DFT results

compound	space group	system	theory	remark	result
AuCu3-type lanthanum tristannide (111)	-	5.6 Å thin film	PBE	doubtful	electronic density of states near the Fermi level (within about 0.2 eV) 0.687 states/eV per atom
boron subphosphide (B6P)	R-3m	neutral P-site vacancy, 28-atom supercell, P-rich conditions	PW91	doubtful: it includes the strain energy of another functional's geometry	E_f 6.5 eV
TiAlSi	Fdd2	-	PBE	-	average volume per atom 15 A^3/atom
WMoGeSi3	P4mm	-	PBEsol	-	length of lattice vector a 3.223 angstrom; cell length c 7.919 angstrom
alpha-alumina (0001)	R-3c	6.5 Å thin film	PBEsol	-	ionisation energy 7.1 eV
WMoS3Se	P3m1	-	rev-vdW-DF2	-	computed max. energy gap near EF 0.850 eV; computed E_gap (HOMO-LUMO) 0.850 eV
YScInN3	I4mm	-	PBE	-	average volume per atom 13 A^3/atom
In2O2ClBr	Pmm2	-	LDA	-	average volume per atom 20 A^3/atom